SeBr3 (Cm, #8) (external pressure of 3 GPa) was studied in PET-OMat-S+D3(BJ) (machine-learned potential), where its volume equals 26.6 Å³ per atom.